An O atom (bonded to 3 Ga at 1.79 to 2.08 Å) in amorphous gallium zinc oxide with an atomic Ga:Zn ratio of 2:1 (no defects, quench #4) was studied in HSE06 on r2SCAN geometries (remark: such values missed their lab check; a learned potential made the glass), where its C_Q (e²qQ/h) of ¹⁷O equals 4.84 MHz.